DFT results

C₈H₁₀O₃ [P1̄] by r2SCAN+rVV10 => m_h at 7° to [100] 6.6 m0, hole mass 9° off [011̄] 16 m0, hole mass 4° off [111] 31 m0
PdSO₄ [P4₂/m] by DFT (r2SCAN) => hole effective mass in the ab plane 3.3 m0, hole effective mass along the c axis 4.8 m0
KLa₂NbO₆ [C2/m] by DFT (r2SCAN) => hole mass along the b-axis 3.6 m0, m_h* along a 5.8 m0, effective mass of holes along c* 30 m0
CsAgGa2Br8 [P-3] by r2SCAN+rVV10 => hole effective mass in the ab plane 4.0 m0, hole effective mass along the c axis 5.1 m0
C₁₄H₁₃NOS [P2₁] by r2SCAN+rVV10 => hole mass along the b-axis 4.1 m0, effective mass of holes at 2° to the c-axis 18 m0
C15H12N4O [P-1] by r2SCAN+rVV10 => hole effective mass at 17° from the b axis 5.5 m0, m_h at 9° to [100] 9.8 m0, hole effective mass at 5° from the normal to the ab plane 25 m0
Bi3Te4O10Cl5 [C2/m] by r2SCAN+rVV10 => hole mass along the b-axis 0.77 m0
C8H18BBr2NO2 [P-1] by r2SCAN+rVV10 => hole mass 10° off [011] 28 m0, valence-band hole effective mass at an angle of 12° to the reciprocal axis a* 35 m0
CdBrF [P21/m] by r2SCAN+rVV10 => hole mass along the b-axis 0.43 m0, hole mass 5° off [101] 4.5 m0, hole mass 6° off [101̄] 33 m0
C₇H₁₂INO [P1̄] by r2SCAN+rVV10 => hole mass 9° off [110] 2.8 m0, hole mass 20° off [11̄0] 6.0 m0, hole effective mass at 5° from the normal to the ab plane 25 m0
β-TiCl3 [P63/mcm] by r2SCAN+U+rVV10 => hole effective mass in the ab plane 26 m0, hole effective mass along the c axis 0.90 m0
Ag₃Sc₃HfTe₈ [R3̄m] by r2SCAN+rVV10 => hole effective mass in the ab plane 0.18 m0, hole effective mass along the c axis 0.98 m0